Computed values

crystal & theory & remark & result \\
\hline
a single Pb adatom on Al(100) & RPBE & the same calculation in r2SCAN+rVV10 missed its lab check on barriers & hopping diffusion barrier in the easiest direction 0.458 eV \\
F_1 on Ir(110) & r2SCAN+rVV10 & this method missed its lab check on barriers; the program warned about an electronic state; the slab's magnetism may be an artefact & hopping diffusion barrier in the easiest direction 0.202 eV; hopping diffusion barrier in the second easiest direction 0.230 eV \\
W on Ru(0001)-supported pseudomorphic bilayer Mo (one adatom) & PBEsol & not checked against measurements; the adatom is partly embedded, or the surface buckles under it; the added element's arrangement is assumed & hopping diffusion barrier in the easiest direction 0.373 eV; hopping diffusion barrier in the second easiest direction 0.375 eV \\
a single Cl adatom on monolayer 1T-PtSe2 & HSE06//r2SCAN+rVV10 & the same calculation in r2SCAN+rVV10 missed its lab check on barriers & hopping diffusion barrier in the easiest direction 0.441 eV \\
single Ge adatom on 4H-SiC(0001), with one H on each top Si atom & rev-vdW-DF2 & the same calculation in r2SCAN+rVV10 missed its lab check on barriers; the adatom is metastable, as it's lower once it enters or rearranges the surface; it may sink or react before it hops; it has partly or wholly broken a bond of the surface; assumes that the spin changes freely along the path & hopping diffusion barrier in the easiest direction 1.040 eV \\
single carbon adatom supported on monolayer HfS$_2$ in the 1T phase & HSE06//r2SCAN+rVV10 & the same calculation in r2SCAN+rVV10 missed its lab check on barriers; the adatom is metastable, as it's lower once it enters or rearranges the surface; it may sink or react before it hops; assumes that the spin changes freely along the path & hopping diffusion barrier in the easiest direction 1.951 eV \\
Ru on Pt(111)-supported pseudomorphic bilayer Ag (one adatom) & r2SCAN+rVV10 & not checked against measurements; the slab's magnetism may be an artefact; the added element's arrangement is assumed & hopping diffusion barrier in the easiest direction 0.023 eV \\
isolated Pt adatom on Mo(110) under 1.5% biaxial compressive strain & RPBE & not checked against measurements & hopping diffusion barrier in the easiest direction 0.508 eV \\
individual S atom on an uncovered InAs(110) substrate & PBEsol & the same calculation in r2SCAN+rVV10 missed its lab check on barriers & hopping diffusion barrier in the easiest direction 0.756 eV; hopping diffusion barrier in the second easiest direction 0.912 eV \\
C_1 on Ta(100) & PBEsol & the same calculation in r2SCAN+rVV10 missed its lab check on barriers & hopping diffusion barrier in the easiest direction 2.007 eV \\
a single Ti adatom on Rh(111) under 3% of biaxial compression & PBEsol & not checked against measurements & hopping diffusion barrier in the easiest direction 0.263 eV \\
Sb_1 on Zr(0001) & r2SCAN+rVV10 & this method missed its lab check on barriers; the slab's magnetism may be an artefact & hopping diffusion barrier in the easiest direction 0.087 eV \\
H_1 on Os(0001) & RPBE & the same calculation in r2SCAN+rVV10 missed its lab check on barriers & hopping diffusion barrier in the easiest direction 0.102 eV \\
a single In adatom on bare TaC(100) & r2SCAN+rVV10 in VASP & this method missed its lab check on barriers & hopping diffusion barrier in the easiest direction 0.189 eV \\
a single Pt adatom on W(100) & RPBE & the same calculation in r2SCAN+rVV10 missed its lab check on barriers & hopping diffusion barrier in the easiest direction 0.664 eV; hopping diffusion barrier in the second easiest direction 0.682 eV; barrier for exchange with a surface atom 1.268 eV \\
single Co atom adsorbed on the Cu(100) surface at 1/4 ML N coverage & RPBE & not checked against measurements; the adatom is metastable, as it's lower once it enters or rearranges the surface; the added element's arrangement is assumed & hopping diffusion barrier in the easiest direction 0.406 eV \\
isolated lead adatom supported on monolayer hexagonal BN & PBEsol & the same calculation in r2SCAN+rVV10 missed its lab check on barriers & hopping diffusion barrier in the easiest direction 0.217 eV \\
single Bi adatom on a MoSe$_2$ monolayer & r2SCAN+rVV10 in VASP & this method missed its lab check on barriers & hopping diffusion barrier in the easiest direction 0.023 eV \\
a single Ta adatom on bare InP(110) & PBEsol & the same calculation in r2SCAN+rVV10 missed its lab check on barriers; the adatom is only metastable, as it can enter the surface; the adatom is metastable, as it's lower once it enters or rearranges the surface; it may sink or react before it hops; it lies within the top layers, so is no ordinary adatom & hopping diffusion barrier in the easiest direction 1.802 eV \\
F_1 on Nb(110) & RPBE & the same calculation in r2SCAN+rVV10 missed its lab check on barriers & hopping diffusion barrier in the easiest direction 0.124 eV \\
a single Ti adatom on Hf(0001) & r2SCAN+rVV10 & this method missed its lab check on barriers; the slab's magnetism may be an artefact & hopping diffusion barrier in the easiest direction 0.125 eV \\
single Sb atom adsorbed on the H-passivated Si(100)-2×1 surface with one H per dimer atom & PBEsol & the same calculation in r2SCAN+rVV10 missed its lab check on barriers & hopping diffusion barrier in the easiest direction 1.534 eV; hopping diffusion barrier in the second easiest direction 1.608 eV \\
individual N atom on an uncovered MgO(100) substrate & PBEsol & the same calculation in r2SCAN+rVV10 missed its lab check on barriers; the saddle is unconfirmed; assumes that the spin changes freely along the path & hopping diffusion barrier in the easiest direction 1.272 eV \\